1. orthorhombic Ti6SiC4 (Cmcm, #63): r²SCAN net moment 0.0 μB per atom
2. antiperovskite Mg3SbN: r2SCANh net moment 0.0 μB per atom
3. hexagonal SrNiO3: HSE06 net moment 0.0 μB per atom
4. tetragonal Mg3Ag6Ga (P4mm, #99): r²SCAN net moment 0.0 μB per atom